Computed values

crystal  space group  system  method  remark  isotropic ¹¹⁵In hyperfine coupling a [MHz]  axial ¹¹⁵In hyperfine coupling b (A∥ = a + 2b) [MHz]
bixbyite indium oxide  Ia-3  substitutional F on the O site paired with F in an interstitial position (F<sub>O</sub>–F<sub>i</sub>), charge +1, spin 1/2, about C1 symmetry, nucleus: In with 6 O at 2.11 to 2.21 Å, 4.52 Å from the atom with the most spin  HSE06  the isotropic part lacks core polarization  -192  5.89
IGZO  P2/m  substitutional Sn on the Ga site paired with a Zn vacancy (SnGa–VZn), Ga and Zn ordered in rows, charge 0, spin 1/2, about C1 symmetry, nucleus: In with 6 O at 2.13 to 2.22 Å, 2.22 Å from the atom with the most spin, the lower in isotropic coupling's size of 2 such  HSE06  this charge is never the stable one; the isotropic part lacks core polarization  -171  1.25